First-principles data

Mg₁₄FeCrO₁₆ (Pmmm) by r2SCAN+U → energy of a vacancy of O in a face 5.91 eV
AgWO₄ (P-1), element: O by r2SCAN+U → energy of a vacancy of O in a face 0.75 eV
CaV2O6 (C2/m), element: O by r2SCAN+U → energy of a vacancy of O in a face 3.24 eV
SnV2O7 (Pa-3) by r2SCAN → energy of a vacancy of O in a face 3.41 eV
Fe3CrV4O16 (C2) by r2SCAN+U → energy of a vacancy of O in a face 2.09 eV
PbZn2O4 (P4122), element: O by r2SCAN+U → energy of a vacancy of O in a face 0.77 eV
La₂MgNiO₆ (R-3), element: O by r2SCAN → energy of a vacancy of O in a face 1.11 eV
MnGeO₄ (Cmmm), element: O, face: (1 0 0) by r2SCAN+U → energy of a vacancy of O in a face 0.47 eV
Lu₂Ni₂O₇ (Imma) by r2SCAN+U → energy of a vacancy of O in a face 1.26 eV
Ca2RuO4 (Pbca) by r2SCAN → energy of a vacancy of O in a face 4.06 eV
Fe2W2MoO12 (P21/c) by r2SCAN+U → energy of a vacancy of O in a face 3.60 eV
Sr₃CrO₅ (P4/ncc), element: O, u: Cr 2 by r2SCAN+U with 2 eV on Cr → energy of a vacancy of O in a face 3.02 eV
CoVO₄ (Cmcm), element: O by r2SCAN → energy of a vacancy of O in a face -2.31 eV
CaCeSc₄Nb₆O₂₄ (P-1), element: O by r2SCAN → energy of a vacancy of O in a face 4.26 eV
Tl₂V₂O₇ (P2₁/c), element: O by r2SCAN+U → energy of a vacancy of O in a face 2.63 eV
low-temperature tetragonal La₂NiO₄ by r2SCAN+U → energy of a vacancy of O in a face 5.09 eV
NaLa₂CoO₆ (P2₁/c), element: O by r2SCAN → energy of a vacancy of O in a face -0.03 eV
LaBiO₄ (P2₁/c), element: O, face: (1 0 0) by r2SCAN → energy of a vacancy of O in a face 1.23 eV
gamma′-V₂O₅, element: O, u: V 2 by r2SCAN+U with 2 eV on V → energy of a vacancy of O in a face 0.97 eV
Sc₇W₃O₂₀ (P2/c), element: O by r2SCAN+U → energy of a vacancy of O in a face 1.32 eV
K₂PbZnO₄ (Pc), element: O by r2SCAN → energy of a vacancy of O in a face 0.85 eV
CoV(BO₃)₂ (R-3), element: O by r2SCAN → energy of a vacancy of O in a face 3.74 eV
MnTi₂O₆ (P4₂/mnm), element: O, u: Mn 0.7 by r2SCAN+U with 0.7 eV on Mn → energy of a vacancy of O in a face -0.20 eV
ZnMnTeO6 (P42nm), element: O by r2SCAN+U → energy of a vacancy of O in a face -0.46 eV
NaCa₃CeV₃O₁₃ (P1) by r2SCAN+U → energy of a vacancy of O in a face 2.60 eV
KMn₂(PO₄)₃ (R-3c), element: O, u: Mn 0 by r2SCAN+U with 0 eV on Mn → energy of a vacancy of O in a face 0.55 eV
pyrochlore Lu2V2O7 (Fd-3m), element: O by r2SCAN+U → energy of a vacancy of O in a face 2.14 eV
Zn₂NiFe₃O₈ (C2/m), element: O by r2SCAN+U → energy of a vacancy of O in a face 0.50 eV
NiHf₁₁O₂₄ (P-1), element: O by r2SCAN → energy of a vacancy of O in a face -0.28 eV
Sr₆CuNi₄O₁₅ (C2), element: O by r2SCAN → energy of a vacancy of O in a face 0.32 eV
KNaUSiO6 (P42/m), element: O by r2SCAN → energy of a vacancy of O in a face 2.04 eV
ThPa₃V₅Si₃O₂₈ (P1), element: O by r2SCAN → energy of a vacancy of O in a face 3.49 eV